DFT results

Compound & System & Theory & Remark & Product-state energy referenced to the isolated neutral passivated defect and gaseous HCl [eV] \\
\hline
Si dangling bond with three O back bonds near the interface of SiO$_2$ on 4H-SiC{0001} polar faces & 4.6 Å into the amorphous SiO2 from interface 1, the Si face, (0001), of 4H-SiC against SiO2, total charge 0, reaction: Si-H + HCl → Si-Cl + H2 & hybrid DFT (HSE06) & one path at one site in one model; an end point may not be fully relaxed; the products have a lower arrangement; not checked against measurements & -0.24 \\